Simulation summary

## Nb3VN4 in #187, (11-20) facet, 4.4 Å film
r²SCAN results
work function: 3.99 eV

## Pd2Ni3 in #12, (001) facet, 10.9 Å film
r²SCAN results
work function: 4.71 eV

## TiAuCu2 in #123, (110) facet, 8.9 Å film
BLYP results
work function: 3.81 eV

## Ta3Ge2Si4, (001) surface slab, about 13 Å thick ({0001} on the underlying hexagonal axes), with Sn for the outermost Si
GGA-PBEsol results
work function: 3.98 eV

## ThN, (001) surface slab, about 13 Å thick
LDA results
remark: doubtful
work function: 2.00 eV

## hexagonal close-packed Al, (10-10) facet, 19.7 Å film
GGA-PBEsol results
work function: 4.10 eV
experiment: Al (phase not stated): work function = 4.28 eV (electrode, literature value used for barrier calculation)

## TaNbWC3 in #107, (110) facet, 8.8 Å film
MS2 results
work function: 3.74 eV

## Ni3In2Sb2 in #12, (001) facet, 10.3 Å film
WC results
work function: 4.38 eV